Calculated properties

## Ba4H4At3I in I4mm
DFT (r2SCAN) results
hole conductivity effective mass (directional harmonic mean): 0.623 m0